AlCuFe<sub>2</sub> (I4/mmm, #139)
functional: DFT-r2SCAN
Bader volume averaged over Fe sites: 13.1 Å^3
Bader volume averaged over Cu sites: 14.8 Å^3
Bader volume averaged over Al sites: 7.6 Å^3

Pt<sub>9</sub>FeSc<sub>2</sub> (P4/mmm, #123)
functional: DFT-r2SCAN
E<sub>f</sub>: -0.84 eV per atom

strontium magnesium pyrophosphate (SrMgP<sub>2</sub>O<sub>7</sub>) (P2<sub>1</sub>/c, #14)
functional: r²SCAN shifted to the HSE06 gap
RI (long-wavelength limit): 1.60
electronic part of the relative permittivity (ε<sub>el</sub>): 2.55
n at 589 nm: 1.61
long-wavelength Δn: 0.013
birefringence Δn at 589 nm: 0.014
Abbe value: 84

Ag<sub>4</sub>CaSb<sub>2</sub> (R-3m, #166)
functional: DFT-r2SCAN
absorptive part of the interband relative permittivity at 3 eV: 15
absorptive part of the interband relative permittivity at 5 eV: 6.5

Ta<sub>2</sub>K<sub>4</sub>S<sub>11</sub> (P-1, #2)
functional: r²SCAN+rVV10
elastic constant C<sub>44</sub>: 9.1 GPa
elastic constant C<sub>55</sub>: 6.7 GPa
elastic constant C<sub>66</sub>: 6.4 GPa
elastic constant C<sub>14</sub>: -2.5 GPa
elastic constant C<sub>15</sub>: -1.4 GPa
elastic constant C<sub>16</sub>: -1.2 GPa

W<sub>2</sub>ZnLi<sub>2</sub>O<sub>8</sub> (P-1, #2)
functional: DFT-r2SCAN
V/N: 10.4 Å³ per atom

Ag4InAl2 (P3m1)
functional: DFT-r2SCAN
Ag 4d partial density of states at the Fermi level per eV per Ag atom: 0.047
In 5s partial density of states at the Fermi level per eV per In atom: 0.11
In 5p partial density of states at the Fermi level per eV per In atom: 0.31
Al 3p partial density of states at the Fermi level per eV per Al atom: 0.28

Ga<sub>4</sub>PtRhY<sub>2</sub> (Amm2, #38)
functional: DFT-r2SCAN
d<sub>NN</sub>(Ga–Ga): 2.57 angstrom
shortest Rh–Ga bond length: 2.59 angstrom
shortest Pt–Ga bond length: 2.62 angstrom
shortest Y–Rh bond length: 2.90 angstrom
shortest Y–Pt bond length: 2.92 angstrom

AlPSe (C2/m, #12)
functional: r²SCAN with spin–orbit coupling
spin-orbit-induced spin splitting in the valence band: 0.00 meV
spin-splitting coefficient α<sub>VB</sub>: 0.00 eV Å
conduction band spin-splitting energy: 0.00 meV
SOC-induced spin-splitting parameter α (conduction band): 0.00 eV Å

C7H3AgN2O6 (P21/c)
functional: r²SCAN+rVV10
n-type DOS effective mass: 2.8 m_0
effective density of states in the conduction band at room temperature: 1.2e+20 cm^-3
energy separation between the two lowest conduction bands: 0.00 eV
hole effective mass m<sub>p</sub>*: 11 m_0
hole density-of-states effective mass: 12 m_0
VB effective density of states at room temperature: 9.9e+20 cm^-3

ZnPtMg<sub>6</sub> (I4/mmm, #139)
functional: DFT-r2SCAN
CIE 1976 lightness: 92
a* value: 0.00
CIELAB b* (+ yellow, − blue): 2
C* value in CIELAB color space: 2

V<sub>7</sub>Ti (R-3m, #166)
functional: DFT-r2SCAN
maximum spin moment within an atomic sphere: 1.06 μ_B
min E(other magnetic orders) − min E(altermagnetic orders): -16 meV per magnetic atom